First-principles data

r2SCAN ΔSCF on HSE06 geometries gives an O atom (bonded to 3 Zr at 2.06 to 2.29 Å; 3.2 Å from the defect's centre; 5.8 Å into the amorphous ZrO2 from the other interface) at an O vacancy (charge +1; spin moment 1 μB; 5.7 Å into the amorphous ZrO2 from the interface) in a stack of amorphous ZrO2 on an amorphous Al2O3 substrate (remark: atoms' shifts narrowly missed their lab check; one small model of the interface; the mean of any spin-split line) an O 1s binding energy shift relative to the average inside the defect-free amorphous ZrO2 of -0.04 eV.
harmonic transition-state theory on rev-vdW-DF2 gives the reaction Rh(cod)(Cp)* → Rh(cod)* + (Cp)* on Rh(211) precovered with 7.9 O per nm² (1.78 nm² cell, cod: 1,5-cyclooctadiene) (remark: this method missed its lab check on clean surfaces' barriers; the surface itself rearranges; the layer rearranges into a higher form than its reference, and a lower one may exist; an adsorbate's ring lies on the surface, and has nearly left its metal; may be too fast, as any rise to the separated fragments isn't counted) a log10 of the forward rate constant in s⁻¹ at 200 °C of 13.0, a log10 of the forward rate constant in s⁻¹ at 300 °C of 13.1 and a log10 of the forward rate constant in s⁻¹ at 400 °C of 13.1.
harmonic transition-state theory on r2SCAN+rVV10//rev-vdW-DF2 predicts that the SiH3CH3* → CH3* + SiH3* step on Si-terminated C54 TiSi2(111) at a C6H6 pre-coverage of 1.7 nm⁻² (1.82 nm² of surface per periodic cell) (remark: the same calculation in rev-vdW-DF2 missed its lab check on clean surfaces' barriers; an adsorbed state may be short-lived) has a log10 of the forward rate constant in s⁻¹ at 200 °C of 3.1, a log10 of the forward rate constant in s⁻¹ at 300 °C of 4.7 and a log10 of the forward rate constant in s⁻¹ at 400 °C of 5.8.
r²SCAN predicts that Cu3Sn (#59) (D0a, b < c < a, uniaxial tension along [001], other stresses relaxed) has a separation of the neighboring copper atoms pulled apart most under tensile loading to 12.5% strain of 3.446 Å, a separation of the neighboring copper atoms pulled apart most under tensile loading to 15% strain of 3.540 Å, a separation of the neighboring copper atoms pulled apart most under tensile loading to 16.2% strain of 3.589 Å and a separation of the neighboring copper atoms pulled apart most under tensile loading to 17.5% strain of 3.638 Å.
rev-vdW-DF2//r2SCAN+rVV10 gives the ligand transfer F* + SiCl3(CH3) → Cl* + SiFCl2(CH3), which hands Cl to a top Si atom (originally bonded to 3 O and 1 F) on amorphous SiO2 with 4.1 F per nm² (1.45 nm² cell) (remark: not checked against measurements; one patch of a glass that a learned potential made; the surface is metastable, as it has a lower form) an energy of adsorption before the reaction step (negative if bound) of -0.42 eV, a reaction energy ΔE = E(separated products) − E(separated reactants) of 0.06 eV, an E(adsorbed products) − E(separated reactants) of 0.01 eV and a desorption energy of the volatile product of 0.05 eV.
DD-r2SCAN gives Sr on Hf's site next to a vacancy of O in HfO2 (Pca21) (in its lowest form at each charge) (remark: not checked against measurements) a lowest principal value of the force dipole tensor at defect charge q = -2, Fermi level at the top of the valence band (positive when it dilates the crystal) of 11.2 eV, a middle of the three eigenvalues of the elastic dipole P, charge state q = -2, Fermi level pinned at the VBM, P > 0 for expansion of 17.1 eV and a P_max(q = -2, EF = E_VBM), largest eigenvalue of the elastic dipole tensor (positive = expansion) of 21.0 eV.
CCSD(T)//ωB97X-D3(BJ) predicts that the protolytic elimination of CH4 from SiH(CH3)2(OCH3) + CH3OH to form SiH(CH3)(OCH3)2 in the gas phase has a reaction enthalpy ΔHr (298 K) of -117.2 kJ mol⁻¹.
r²SCAN predicts that an O atom (neighbours Ga at 1.84 Å (which has 4 O), Zn at 1.96 Å (4 O), Zn at 2.02 Å (4 O), Ga at 2.12 Å (4 O); 2.95 Å from the defect) at an O vacancy holding one H (charge +1; as H on metal; the missing O was bonded to 2 Ga and 1 Zn; nearest metals Zn at 1.9 Å, Ga at 2.0 Å, Ga at 2.4 Å, Zn at 3.2 Å and Ga at 3.3 Å) in amorphous gallium zinc oxide with an atomic Ga:Zn ratio of 1:2 (remark: such values missed their lab check; a learned potential made the glass) has an electric quadrupole coupling constant C_Q of the O-17 nucleus of -1.75 MHz and an asymmetry parameter η of the electric field gradient tensor of 0.71.
G0W0@ωB97X-D3(BJ)//ωB97X-D3(BJ) predicts that gaseous AsCl2(OiPr) (name: dichloro(isopropoxy)arsine) has a binding energy of occupied level 13, counted from the highest, with levels of like energy grouped of 15.8 eV, a binding energy of occupied level 14, counted from the highest, with levels of like energy grouped of 16.7 eV and a binding energy of occupied level 15, counted from the highest, with levels of like energy grouped of 19.1 eV.
r²SCAN predicts that a Ga atom (bonded to 4 O at 1.83 to 1.88 Å) (the lower in coupling of 2 such) in amorphous phase of In-Ga-Zn-O with 2:3:1 cation stoichiometry (defect-free, melt-quenched sample 5) (remark: such values missed their lab check; a learned potential made the glass) has a C_Q(⁷¹Ga) of -15.0 MHz and an asymmetry parameter η of the electric field gradient tensor of 0.66.
r2SCAN+rVV10 gives H2O2 adsorbed on θ-TaN(0001), with a full layer of NH in the places of the next N (coverage 1.12 per nm², intact) (remark: an idealized termination) a surface deformation energy of 0.07 eV, a deformation energy of the adsorbate of 0.01 eV, an interaction energy between the distorted adsorbate and distorted surface of -0.55 eV, a change in nonlocal dispersion energy on adsorption of -0.15 eV, a ΔZPE_ads of 0.05 eV and a highest harmonic vibrational frequency of the adsorbate of 3748 cm-1.
rev-vdW-DF2 predicts that the bond scission of adsorbed CH3CCH that gives CH2CCH* and H* on iridium (100) (remark: this method missed its lab check) has a reaction barrier measured from the adsorbed reactant of 0.63 eV and a TS energy vs. gas-phase reactant of -3.06 eV.
rev-vdW-DF2 predicts that the WCl4–O bond-breaking step WOCl4* → WCl4* + O* on Si-terminated t-WSi2(112) with 3.2 N(CH3)2 nm⁻² preadsorbed (1.24 nm² of surface per periodic cell) (remark: this method missed its lab check on clean surfaces' barriers; the barrier may be far too high, as the path may not begin at the reactant's lowest pose; the surface itself rearranges; the path may rise further; only an estimate, as no saddle converged) has a reaction barrier measured from the adsorbed reactant of 1.54 eV.
HSE06 predicts that V_O defect in the interface region of a-Al2O3 on a-SiO2 (distance to interface 2 = 3.2 Å, in a-Al2O3, Al coordination number 3) (remark: one site in one model; a metastable level; not converged with the cell's size; this method missed its lab check) has an ε(+1/0) − E_VBM, a-Al2O3 of 3.18 eV, a (+1/0) charge transition level below the CBM of amorphous Al2O3 of 2.26 eV, an ε(+1/0) − E_VBM, a-SiO2 of 3.67 eV and a (+1/0) charge transition level below the CBM of amorphous SiO2 of 3.81 eV.
r²SCAN predicts that the Zn–N complex (Zn_Ga–N_As) in AsGa (q = -1) (remark: such values missed their lab check, which had only other elements; one k-point can split like atoms by about 0.3 eV) has an initial-state Ga 2p BE shift vs. the perfect crystal (avg. of 3 atoms, 2.5 Å from defect center) of 0.09 eV and an initial-state Ga 2p BE shift vs. the perfect crystal (avg. of 5 atoms, 4.3 Å from defect center) of -0.35 eV.
optB86b-vdW on r2SCAN geometries gives a Pt-on-W substitution in NW (#221) (rich limits from the elemental reference phases or the onset of spontaneous vacancy formation, neglecting secondary compound phases) (remark: not checked against measurements) a defect formation energy of dissolved Pt, W-rich chemical potentials, bulk Pt reference of 3.19 eV and a defect formation energy of dissolved Pt, N-rich chemical potentials, bulk Pt reference of 2.11 eV.